* rhombohedral Ga2CO (11-20) surface (R3m, No. 160), 6.6 Å film: DFT (PBEsol) ionization potential 5.2 eV